Zn2GaAl (space group C2/m, No. 12), under biaxial strain of +1.2% in the (001) plane
functional: PBEsol
mean in-plane stress, positive in tension: 1.125 GPa

MgSiO3 (space group P2_1/c, No. 14), (100) in-plane biaxial strain of +3%, no out-of-plane cell relaxation
functional: rigid-ion Morse (force field)
remark: doubtful
mean in-plane stress, positive in tension: 4.178 GPa